DFT results

We ran GGA-PBEsol on the band of the symmetric Si-C stretch of CH3 bonded to Si (mixed with the motion of the slab's own bonds; one mode per cell) at the reacting site after the step SiMe3(NMe2) → SiMe3* + NMe2* on siloxane-terminated α-quartz SiO₂(0001) (cell area 1.4 nm²) (remark: such values missed their lab check in r2SCAN+rVV10; the product may have lower forms; less sure, as it couples to atoms that were held) and found that its ω_harm is 591 cm-1.
We ran GGA-PBEsol on the band of the antisymmetric Ge-H stretch of GeH2 bonded to two Ge (one mode per cell) at the reacting site after the step Ge2H6(g) → Ge2H5* + H* (at the two atoms of one dimer (bare Si and bare Ge)) on Si(001)-(2×1):H surface (termination intact outside the sites involved) (cell area 2.4 nm²) (remark: the product may have lower forms) and found that its ω_harm is 2065 cm-1.
We ran HSE06 at r2SCAN's lattice on the (Hᵢ + N_As) complex in GaAs (charge 0, C3v symmetry, local vibrational mode: the highest of 4, mainly a stretch of N-H) and found that its harmonic frequency calculated in the 64-atom host supercell with one k-point is 3023 cm-1.
We ran GGA-PBEsol on the band of the skeletal bend at Mo bonded to Cl and four O (mixed with the skeletal bend at Ga bonded to Cl and three O; one mode per cell) at the reacting site after the step MoO2Cl2 → MoO2Cl* + Cl* on pristine (010) face of beta-Ga₂O₃ (cell area 1.4 nm²) (remark: such values missed their lab check in r2SCAN+rVV10; other bonds also changed, which the equation doesn't show; the product may have lower forms; less sure, as it couples to atoms that were held) and found that its ω_harm is 431 cm-1.
We ran GGA-PBEsol on the band of the bend of OH bonded to Hf and Si (2 modes per cell) at the reacting site after the step O-H* + HfCl4 → O-HfCl3* + HCl on OH-functionalized 4H-SiC(0001) with one group per top-layer Si atom (cell area 1.0 nm²) (remark: an idealized termination; the product may have lower forms) and found that its intensity-weighted ⟨ν̃_harm⟩ is 1089 cm-1.
We ran rev-vdW-DF2 on the band of the twist of CH2 bonded to two C (mixed with the twist of CH2 bonded to C and Si; one mode per cell) at the reacting site after the step N-H* + Si(nPr)(OMe)3 → N-Si(nPr)(OMe)2* + MeOH on β-Si₃N₄(0001) covered with NH₂ (6.0 nm⁻²) and NH (6.0 nm⁻²) (cell area 1.5 nm²) (remark: such values missed their lab check in r2SCAN+rVV10; the product may have lower forms) and found that its ω_harm is 1287 cm-1.
We ran GGA-PBEsol on the (Si_Ge + Sb_Ge) complex in Ge (at the measured lattice, charge +1, C3v symmetry, local vibrational mode: the highest of 2, 2-fold degenerate) and found that its harmonic frequency calculated in the 64-atom host supercell with one k-point is 382 cm-1.
When the (Hᵢ + Ta_W) complex in 2H-WS₂ (2H polytype, at the measured lattice, charge 0, C2v symmetry, local vibrational mode: the highest of 4) is calculated with HSE, the harmonic vibrational wavenumber is 1641 cm-1.
When the (N_O + N_O) complex in rhombohedral LaAlO₃ [R-3c, no. 167] (charge +1, C1 symmetry, further mode above the host's phonon bands: the only one, largest on an O with 2 Al and 3 La as neighbours) is calculated with r²SCAN, the harmonic vibrational wavenumber is 846 cm-1.
We ran r2SCAN+rVV10 on the band of the scissor of NH2 bonded to Mo and N (one mode per cell) at the reacting site after the step N2H4 → NHNH2* + H* (N2H4 dissociates at a bond to H) on Mo(110) with 0.5 ML O in threefold hollows, (2×1) (cell area 1.1 nm²) (remark: such values missed their lab check in r2SCAN+rVV10; the product may have lower forms) and found that its ω_harm is 1607 cm-1 and its harmonic frequency with H replaced by D is 1184 cm-1.
We ran rev-vdW-DF2 on the band of the rock of NH2 bonded to two Rh (2 modes per cell) at the reacting site after the step N2H4 → NH2* + NH2* (N2H4 dissociates at its N-N bond) on bare Rh(111) (1.0 nm² cell) (remark: such values missed their lab check in r2SCAN+rVV10; the product may have lower forms) and found that its intensity-weighted ⟨ν̃_harm⟩ is 634 cm-1.
When the (N_O + Mg_Zr) complex in baddeleyite (ZrO₂) (charge +3, at a 3-fold site of O, C1 symmetry, local vibrational mode: the highest of 3) is calculated with RPBE at r2SCAN's lattice (remark: its lab check passed, but had no case like this), the harmonic vibrational wavenumber is 1229 cm-1.